Calculated properties

formula, symmetry, system, theory, computed VBM–CBM gap [eV], experimental value
P (phosphorus), "R-3m, #166", initial structure: R-3m, HSE06+D3(BJ), 0.00, "P (black phosphorus, Cmce): band gap = 0.3 eV (direct)"
SiGe5N8, "Pm, #6", applied [001]–[010] shear of +3.6%, evGW0@r2SCAN, 4.82, -
K2TlPO4, Imm2, -0.75% biaxial strain in the (001) plane, r2SCAN+D3(BJ), 4.19, -
Ag2CuAsSe4, "Ama2, #40", -, sX-LDA, 0.00, -
LiMoPO, "Pmma, #51", "biaxial ε_∥ = +1.2%, (100) plane", revTPSS, 0.00, -
In4NAsBi2, "P3m1, #156", using the In4NAsSb2 cell parameters, SCAN, 0.00, -
Ag2Al2S3Te, C2, -0.8% uniaxial strain along [001], LDA, 1.39, -
CdZn4Se3Te2, Cm, -, B3PW91, 1.89, -
VSn2S4Se2, Cm, no spin, GAM, 0.00, -
VWB4, Pmma, -, HSE12s, 0.00, -
VMnAl2, P4/mmm, -3% biaxial strain in the (001) plane, HSE, 0.00, -
beta-acetonitrile (methyl cyanide), "Cmc2_1, #36", pressure: 3 GPa, HSE06+D3, 7.56, -